First-principles data

NbWCo4 (F-43m) / DFT (r2SCAN) (remark: doubtful: the cell and its end members may not have kept one structure) / mixing enthalpy with respect to Fd-3m NbCo₂ and Fd-3m WCo₂: -44.85 meV/atom